Tl<sub>5</sub>AuCl<sub>4</sub> in I4/m
functional: HSE06 hybrid DFT
calculated direct gap E<sub>g</sub>^dir: 0.97 eV
calculated energy gap including spin-orbit interaction: 0.74 eV
calculated E<sub>g</sub>^dir (with SOC): 0.82 eV

ordered Cs<sub>0.25</sub>Rb<sub>0.75</sub>Cl in Pm-3m
functional: HSE06 hybrid DFT
calculated direct gap E<sub>g</sub>^dir: 6.09 eV
calculated energy gap including spin-orbit interaction: 6.02 eV